First-principles data

crystal	symmetry	system	functional	remark	near-Fermi-level density of states (DOS, window half-width ≈ 0.4 eV) [states/eV per atom]	spin polarisation of the electronic states near the Fermi level [%]	total magnetization of the cell [μ_B]	maximum spin magnetic moment on a single atom [μ_B]
TiFe₄Au	F4̄3m, #216	neutral titanium-site vacancy, periodic cell with 24 atoms	DFT (r2SCAN)	doubtful	0.584	-60.80	38.16	2.764